Simulation summary

crystal & space group & theory & remark & ZnTlGaO4–ZnTlAlO4 mixing energy (R3m endmembers as reference) [meV/atom] \\
\hline
GaAl2Tl3Zn3O12 & Cm & RPBE+U & doubtful: it includes the strain energy of another functional's geometry & -2.321 \\